Computed values

r2SCAN meta-GGA run on amorphous InGaZnO4 quenched at 3 K/ps, O atom (bonded to 1 In and 2 Ga; 3.52 Å from the defect) at interstitial H (charge +1; as a hydroxyl; nearest metals Ga at 2.3 Å, In at 2.5 Å, In at 2.8 Å, In at 3.1 Å and Zn at 3.2 Å) (remark: such values missed their lab check; a learned potential made the glass) finished: C_Q(¹⁷O) = 4.96 MHz, electric-field-gradient (EFG) asymmetry η = 0.60
LAK on r²SCAN geometries run on a-In–Ga–Zn–O with cation ratio In:Ga:Zn = 1:1:2, O atom (bonded to 1 In, 2 Ga and 1 Zn at 1.89 to 2.29 Å), non-defective cell, melt-quench realization 1 (remark: such values missed their lab check; a learned potential made the glass) finished: C_Q(¹⁷O) = -4.22 MHz
LAK on r²SCAN geometries run on amorphous In-Ga oxide (In:Ga = 3:1), O atom (bonded to 2 In and 2 Ga; 3.64 Å from the defect) at interstitial H (charge -1; as H on metal; nearest metals In at 1.8 Å, In at 2.0 Å, Ga at 2.8 Å, In at 3.0 Å and Ga at 3.1 Å) (remark: such values missed their lab check; a learned potential made the glass; usually not the lowest form at this charge) finished: C_Q(¹⁷O) = -1.74 MHz
HSE06 on r²SCAN geometries run on amorphous gallium zinc oxide with an atomic Ga:Zn ratio of 1:2, O atom (bonded to 2 Ga and 1 Zn; 3.92 Å from the defect) at interstitial H (charge +1; as a hydroxyl; nearest metals Ga at 2.4 Å, Zn at 2.5 Å, Zn at 2.5 Å, Zn at 2.6 Å and Zn at 2.8 Å) (remark: such values missed their lab check; a learned potential made the glass; includes a lasting rearrangement of the glass) finished: C_Q(¹⁷O) = 5.65 MHz
LAK on r²SCAN geometries run on a-In–Ga–Zn–O with cation ratio In:Ga:Zn = 1:3:6, O atom (bonded to 1 Ga and 3 Zn; to 1 Ga and 2 Zn without the defect; 3.31 Å from the defect) at an O vacancy (charge 0; the missing O was bonded to 1 Ga and 3 Zn; nearest metals Zn at 1.5 Å, Zn at 1.6 Å, Zn at 1.9 Å, Ga at 2.6 Å and Zn at 3.1 Å) (remark: such values missed their lab check; a learned potential made the glass; includes a lasting rearrangement of the glass) finished: C_Q(¹⁷O) = 4.09 MHz
LAK on r²SCAN geometries run on amorphous In-Ga-Zn oxide (In:Ga:Zn = 1:3:2), O atom (bonded to 2 In, 1 Ga and 1 Zn; to 1 In, 1 Ga and 1 Zn without the defect; 3.44 Å from the defect) at an O vacancy holding one H (charge -1; as H on metal; the missing O was bonded to 2 In, 1 Ga and 1 Zn; nearest metals Ga at 1.8 Å, In at 1.9 Å, Zn at 2.6 Å, In at 3.0 Å and Ga at 3.6 Å) (remark: such values missed their lab check; a learned potential made the glass; it may ionize in a larger cell; metals trap two of the electrons, and in HSE06 such forms are almost never as stable as charge +1) finished: C_Q(¹⁷O) = 2.87 MHz
r2SCAN meta-GGA run on In2O3 (amorphous), O atom (bonded to 4 In; 3.50 Å from the defect) at an O vacancy holding one H (charge -1; as H on metal; the missing O was bonded to 3 In; nearest metals In at 1.8 Å, In at 1.9 Å, In at 2.2 Å, In at 3.5 Å and In at 3.5 Å) (remark: such values missed their lab check; a learned potential made the glass; it may ionize in a larger cell; metals trap two of the electrons, and in HSE06 such forms are almost never as stable as charge +1) finished: C_Q(¹⁷O) = -1.96 MHz, electric-field-gradient (EFG) asymmetry η = 0.41
r2SCAN meta-GGA run on a-In–Ga–Zn–O with cation ratio In:Ga:Zn = 3:1:2, O atom (bonded to 4 In; 3.51 Å from the defect) at an O vacancy (charge 0; the missing O was bonded to 1 In, 2 Ga and 1 Zn; nearest metals In at 1.7 Å, Ga at 2.0 Å, Zn at 2.1 Å, Ga at 2.2 Å and In at 3.7 Å) (remark: such values missed their lab check; a learned potential made the glass; it may ionize in a larger cell) finished: C_Q(¹⁷O) = -2.79 MHz, electric-field-gradient (EFG) asymmetry η = 0.67
LAK on r²SCAN geometries run on Ga2O3 (amorphous), O atom (neighbours Ga at 1.82 Å (which has 4 O), Ga at 1.87 Å (5 O), Ga at 1.94 Å (5 O); 3.14 Å from the defect) at an O vacancy (charge +2; the missing O was bonded to 3 Ga; nearest metals Ga at 1.8 Å, Ga at 2.2 Å, Ga at 2.4 Å, Ga at 2.4 Å and Ga at 3.2 Å) (remark: such values missed their lab check; a learned potential made the glass; includes a lasting rearrangement of the glass; the sign means little, as η is near 1) finished: C_Q(¹⁷O) = -3.38 MHz, electric-field-gradient (EFG) asymmetry η = 0.83
HSE06 on r²SCAN geometries run on a-In–Ga–Zn–O with cation ratio In:Ga:Zn = 4:1:1, O atom (bonded to 2 In and 1 Ga; 3.70 Å from the defect) at an O vacancy holding one H (charge -1; as H on metal; the missing O was bonded to 4 In; nearest metals In at 1.8 Å, In at 2.0 Å, In at 2.6 Å, In at 2.8 Å and In at 3.4 Å) (remark: such values missed their lab check; a learned potential made the glass; it may ionize in a larger cell; metals trap two of the electrons, and in HSE06 such forms are almost never as stable as charge +1) finished: C_Q(¹⁷O) = 5.23 MHz
LAK on r²SCAN geometries run on amorphous indium gallium oxide with an atomic In:Ga ratio of 1:1, O atom (bonded to 3 In and 1 Ga; 3.36 Å from the defect) at an O vacancy (charge +2; the missing O was bonded to 2 In and 1 Ga; nearest metals In at 2.2 Å, In at 2.2 Å, Ga at 2.3 Å, Ga at 3.5 Å and Ga at 3.5 Å) (remark: such values missed their lab check; a learned potential made the glass) finished: C_Q(¹⁷O) = 2.84 MHz
HSE06 on r²SCAN geometries run on amorphous In-Ga-Zn oxide (In:Ga:Zn = 2:1:3), O atom (bonded to 3 In and 1 Ga; 3.62 Å from the defect) at interstitial H (charge +1; as a hydroxyl; nearest metals Ga at 2.4 Å, In at 2.6 Å, In at 2.7 Å, In at 2.8 Å and In at 3.1 Å) (remark: such values missed their lab check; a learned potential made the glass) finished: C_Q(¹⁷O) = -3.02 MHz